Hf2SeTe3 in Pm, sheet, 1 layer | HISS (remark: doubtful) | calculated energy gap 0.59 eV
Ga3InSc4N8 in P3m1, No. 156, point defect V_Ga⁰ (site 2 of 3), 48-atom cell, from the pure elements | BEEF-vdW (remark: doubtful: it includes the strain energy of another functional's geometry) | formation energy E_f 5.96 eV
TaHf3S4Se4 in Cm, No. 8, point defect V_Se⁰ (site 4 of 4), 24-atom cell | r2SCAN+D3(BJ) | average outward displacement of the defect's nearest neighbors -0.011 Å | largest displacement of a host atom 0.045 Å
rhombohedral indium(II) selenide, point defect Pd_Se (site 1 of 2), 12.5% Pd | rev-vdW-DF2 | calculated highest occupied to lowest unoccupied eigenvalue gap 0.000 eV
orthorhombic palladium monosilicide, point defect Zn_Pd, 1 in 16 | SevenNet-0 (machine-learned potential) (remark: doubtful: it relaxed to a cell whose proportions differ from the given one's by over 8%) | substitution energy 1.48 eV
Pt6Al8Si in R-3 | DFT (LDA) | mean density of states in a window of roughly ±0.4 eV centred on EF 0.187 states/eV per atom
Al3Cr, (0001)-oriented film, about 9 Å thick, with Zn for the outermost Al | DFT-PBEsol | mean density of states in a window of roughly ±0.2 eV centred on EF 0.498 states/eV per atom | electron spin polarization in an energy window around EF -13.76 % | highest spin magnetic moment among all atomic sites 3.512 μB
Ga5Al3P8 in Cm, Ge substituting for P (site 4 of 8), 1 in 16 | hybrid DFT (HSE06) | calculated highest occupied to lowest unoccupied eigenvalue gap 0.000 eV
Pt2CoRh6 (100) surface in C2/m, No. 12, 10.8 Å film | DFT-PBEsol | WF 4.90 eV
cubic Laves phase Rh2La, point defect Ag_Rh, 1 in 16 | DFT-PBEsol | substitution energy 0.72 eV
SnGeSeTe (010) surface in R3m, No. 160, 10.4 Å film | DFT (r2SCAN) | calculated energy gap 0.48 eV
BiInO2, (10-10)-oriented film, about 9 Å thick (on the ordered crystal's own axes), with As for the outermost Bi | DFT (r2SCAN) | WF 4.45 eV
RuCo2GeSi2 in P4mm, (110) surface, 4.1 Å film | DFT (r2SCAN) (remark: doubtful) | surface energy γ 1.31 J/m^2
BiGa3 in P6_3/mmc, No. 194, point defect Pb_Bi, 1 in 6 | DFT-PBEsol | a-axis length 6.594 Å | c 4.623 Å | average distance from the impurity site to the 12 nearest atoms 3.214 Å | relative change in mean atomic volume -0.357 %
Ge2Si13As in P1, far pair | DFT (r2SCAN) (remark: doubtful) | E(pair) − E(isolated defects) 0.003 eV
Cu5CoTi6 in C2/m, No. 12 | EAM (force field) (remark: without LO-TO splitting) | ω_max(Γ) 293 cm⁻¹